DFT results

Compound	Symmetry	Method	Result
MgCd<sub>3</sub>SeTe<sub>3</sub>	P3m1	PET-OMAD-S+D3(BJ) (machine-learned potential)	Voigt–Reuss–Hill shear modulus 11.37 GPa; E<sub>Hill</sub> 31.47 GPa; elastic modulus C<sub>11</sub> 60.95 GPa; elastic modulus C<sub>12</sub> 40.38 GPa; elastic modulus C<sub>13</sub> 32.82 GPa; elastic modulus C<sub>33</sub> 72.79 GPa
CoNiZnGe	I-4m2	DFT (LDA)	calculated E<sub>gap</sub> 0.00 eV